First-principles data

With HSE06, we obtain for ordered Ti₂In₀.₅Al₀.₅N [No. 51] a computed band gap of 0.00 eV.